Computed values

- As1 Bi1 K2 S6 Sn1 in P3, #143, +3% (0001) biaxial strain: HSE06@PBE calculated smallest direct gap 1.980 eV
- PbTiO3 (PTO) in R3m, #160, +2% axial strain in the [0001] direction: GW (G0W0@PBE) calculated smallest direct gap 3.909 eV